According to r²SCAN, the (110) facet of AgCaSr [C2/m] (12.1 Å thick film) has an average DOS within approximately ±0.2 eV of the Fermi level of 0.762 states/eV per atom.